1. Bi8PbInAl2Sr4 in No. 25: rSCAN calculated energy gap 0.00 eV
2. ZrSnO3 in No. 148: GW (G0W0@r2SCAN) calculated energy gap 3.48 eV